{"formula": "ScMoB₂", "sg": "No. 38", "case": "neutral molybdenum vacancy (V_{Mo}), 28-atom supercell", "xc": "vdW-DF3-opt1", "density of states within about 0.4 eV of the Fermi level [states/eV per atom]": 0.518}
{"formula": "Co6HfZr2Si6", "sg": "I4/mmm", "case": "Bi substituting for Si (site 1 of 3), 16.7% Bi", "xc": "r2SCAN", "lattice constant a [Å]": 3.744, "lattice constant c [Å]": 30.51, "mean distance from the doped site to its 5 nearest neighbours [Å]": 2.626, "change in volume per atom [%]": 7.921}
{"formula": "MgPd₅Ga", "sg": "No. 123", "case": "neutral magnesium-on-palladium antisite (Mg_{Pd}) (12-fold site), 28-atom supercell", "xc": "r2SCAN+D3(BJ)", "density of states within about 0.4 eV of the Fermi level [states/eV per atom]": 0.403}
{"formula": "L10 NbIr", "case": "molybdenum substitutional on niobium (Mo_{Nb}), sublattice concentration 1/16", "xc": "r2SCAN", "lattice constant a [Å]": 2.857, "lattice constant c [Å]": 3.867, "mean distance from the doped site to its 12 nearest neighbours [Å]": 2.769, "change in volume per atom [%]": -0.324}